Computed values

formula; space group; functional; remark; E − E_fluorite [meV/atom]
monoclinic HfO2; P21/c; r2SCAN+rVV10; doubtful: it includes the strain energy of another functional's geometry; -73.57